First-principles data

[DFT (r2SCAN)] BMgPd6Sb (F-43m, cubic): calculated density = 9.77 g/cm³, E_hull (compound itself excluded from the hull) = 37 meV/atom, crystal binding energy relative to isolated atoms = 4.35 eV per atom, N(EF) = 0.51 per eV per atom
[DFT-PBEsol] BaPt (P6_3/mmc, hexagonal): electrical resistivity due to phonon scattering at 300 K along the least resistive direction = 29.34 micro-ohm cm, electrical resistivity anisotropy ratio (max/min) = 1.05